1. monoclinic BiVO4(110) covered by monoclinic PrNbO4(110), lattice match 3: r2SCAN+rVV10 with HSE06 band edges (remark: 4f levels left out) VBM of PrNbO4 relative to BiVO4 -0.933 eV, CBM of PrNbO4 relative to BiVO4 1.17 eV
2. orthorhombic PdSi(101) on top of rhombohedral KErS2(0001): r2SCAN+rVV10 smallest cross-interface atomic separation 3.47 Å, interfacial dipole energy 2.82 eV